Computed values

Cu3CeRb2Te5 [C2/m]; r²SCAN+rVV10; volume magnetization μ0M: 0.028 T; DOS spin polarization at EF: 80 %
Ti2MnNa3Te6 [C2/m]; r²SCAN+rVV10; volume magnetization μ0M: 0.22 T
Ni2AuZn [P4/mmm]; DFT-r2SCAN; volume magnetization μ0M: 0.16 T; DOS spin polarization at EF: -75 %
NbTlNaCl6 [P-31c]; r²SCAN+rVV10; volume magnetization μ0M: 0.045 T
FeC4O4·2H2O [R-3]; r²SCAN+U+rVV10; volume magnetization μ0M: 0.085 T
C14H28CuN2O12S2 [P-1]; r²SCAN+rVV10; volume magnetization μ0M: 0.022 T
ZrVMn4 [R3m]; DFT-r2SCAN; volume magnetization μ0M: 0.50 T; DOS spin polarization at EF: 19 %
GaIr2Ni5 [Fmmm]; DFT-r2SCAN; volume magnetization μ0M: 0.52 T; DOS spin polarization at EF: -27 %